Calculated properties

GGA-PBEsol gives the band of the scissor of CH2 bonded to two C (one mode per cell) at the reacting site before the step O-Ru(EtCp)* + N2H4 → O-Ru(NHNH2)* + EtCpH (earlier: Ru(EtCp)(dmpd) binds at O-H and loses dmpd as Hdmpd; dmpd = 2,4-dimethylpentadienyl) on hydroxylated (101) face of α-cristobalite SiO2 with 4.9 OH nm⁻² present as single silanols (1.6 nm² surface cell) (remark: such values missed their lab check in r2SCAN+rVV10; another conformer than in r2SCAN+rVV10) a wave number (harmonic) of 1395 cm⁻¹.

RPBE at r2SCAN's lattice predicts that S_C–C_i in cubic diamond (carbon) (charge +2, C1 symmetry, local vibrational mode: the 3rd highest of 3 found about its light atoms, mostly of atoms other than the defect's C) has a wave number within the harmonic approximation of 1482 cm⁻¹.

r2SCAN+rVV10 gives the band of the umbrella of SiH3 bonded to Si (2 modes per cell) at the reacting site after the step Si2H6(g) → SiH3* + SiH3* (at the two atoms of one dimer (bare Si and bare Si)) on otherwise hydrogen-passivated Si0.75Ge0.25(001)-2×1 surface (2.4 nm² surface cell) (remark: the product may have lower forms) an intensity-weighted band centre (harmonic) of 857 cm⁻¹ and a harmonic vibrational frequency upon H-to-D isotopic substitution of 638 cm⁻¹.

rev-vdW-DF2 gives the band of the Hf-O stretch of OH bonded to two Hf (one mode per cell) at the reacting site before the step O-H* + O-HfCl3* → (O)2HfCl2* + HCl (earlier: HfCl4 binds at O-H and loses Cl as HCl) on amorphous HfO2 surface model (OH coverage = 6.7 nm⁻²) (1.2 nm² surface cell) (remark: such values missed their lab check in r2SCAN+rVV10; one small patch, and a learned potential made the glass; less sure, as it couples to atoms that were held) a wave number (harmonic) of 526 cm⁻¹.